DFT results

MnIr4Ga3 [I4/mmm], point defect Mg_Mn, 1 in 4; r²SCAN; unit-cell parameter a 4.279 angstrom; c 12.12 angstrom; avg. dopant–NN distance (8 neighbors) 2.654 angstrom; ΔV/V (per-atom volumes) 0.083 %
Zn2GeO4 [R-3], point defect Sb_Ge, 1 in 6; r²SCAN; unit-cell parameter a 14.27 angstrom; c 9.608 angstrom; avg. dopant–NN distance (4 neighbors) 1.946 angstrom; ΔV/V (per-atom volumes) 1.766 %
PtNi2, (001)-oriented film, about 11 Å thick; GGA-PBEsol; unit-cell parameter a 3.631 angstrom; b 3.631 angstrom; mean nearest-neighbour distance 2.499 angstrom; separation of the outermost nuclei along the surface normal 9.033 angstrom
Mg4Pd5Au4 [C2/m], point defect Hg_Au (site 1 of 2), 12.5% Hg; r²SCAN; unit-cell parameter a 14.44 angstrom; b 4.051 angstrom; c 10.19 angstrom; avg. dopant–NN distance (12 neighbors) 2.918 angstrom; ΔV/V (per-atom volumes) 0.882 %
KBrF6 [R-3m], point defect Cs_K, 1 in 8; HSE; unit-cell parameter a 7.782 angstrom; c 7.621 angstrom; avg. dopant–NN distance (12 neighbors) 3.179 angstrom; ΔV/V (per-atom volumes) 3.185 %
half-Heusler MgCuSb; r²SCAN; unit-cell parameter a 6.187 angstrom; density 5.879 g/cc; mean nearest-neighbour distance 2.679 angstrom; minimum atomic pair distance r_min 2.679 angstrom [experiment: a = 6.152 Å (cubic fluorite-like)]
Ta5Ti2C7 [R-3m]; r²SCAN; unit-cell parameter a 3.133 angstrom; c 53.63 angstrom
Pb3Sn3Se2Te4 [Cm]; r²SCAN; unit-cell parameter a 15.12 angstrom; b 4.474 angstrom; c 12.79 angstrom
Cs3Cl2Br [P-3m1], point defect Se_Br, 1 in 4; r²SCAN; unit-cell parameter a 5.013 angstrom; c 12.42 angstrom; avg. dopant–NN distance (6 neighbors) 3.669 angstrom; ΔV/V (per-atom volumes) 0.397 %
MgCd3O4 [Pmmm]; GGA-PBEsol; unit-cell parameter a 3.236 angstrom; b 4.616 angstrom; c 6.561 angstrom; density 7.209 g/cc; mean nearest-neighbour distance 2.252 angstrom; average distance between Cd and its 6 nearest neighbours 2.334 angstrom
GeCu2O4 [Fddd], point defect Li_Ge, 1 in 4; GGA-PBEsol (remark: not the ground state); unit-cell parameter a 7.829 angstrom; b 7.750 angstrom; c 10.06 angstrom; avg. dopant–NN distance (4 neighbors) 2.010 angstrom; ΔV/V (per-atom volumes) -0.564 %
FePt3 [P4/mmm], substitutional vanadium impurity at the platinum site (site 2 of 2), 1 in 24; GGA-PBEsol (remark: doubtful); unit-cell parameter a 3.856 angstrom; c 3.827 angstrom; avg. dopant–NN distance (12 neighbors) 2.679 angstrom; ΔV/V (per-atom volumes) -0.641 %
BaPd3Ga4 [P4/mmm]; r²SCAN; unit-cell parameter a 4.391 angstrom; c 8.290 angstrom
GaAl3PSb3 [Amm2], point defect Se_P, 1 in 4; r²SCAN; unit-cell parameter a 4.287 angstrom; b 8.504 angstrom; c 11.94 angstrom; avg. dopant–NN distance (4 neighbors) 2.636 angstrom; ΔV/V (per-atom volumes) 1.280 %
ScTi5N6 [C2/m], point defect S_N (site 2 of 2), 1 in 24; r²SCAN; unit-cell parameter a 5.274 angstrom; b 9.129 angstrom; c 5.280 angstrom; avg. dopant–NN distance (6 neighbors) 2.355 angstrom; ΔV/V (per-atom volumes) 2.526 %
In2Ga2S3Se, ultrathin sheet; r²SCAN; unit-cell parameter a 3.771 angstrom; b 6.550 angstrom; mean nearest-neighbour distance 2.393 angstrom; separation of the outermost nuclei along the surface normal 5.013 angstrom; average distance between Ga and its 4 nearest neighbours 2.441 angstrom